First-principles data

compound  system  functional  Al–Al distance [Å]  Al-C distance (min.) [Å]
gaseous Al2Me6  name: trimethylaluminium dimer  ωB97X-D3(BJ)  2.564  1.954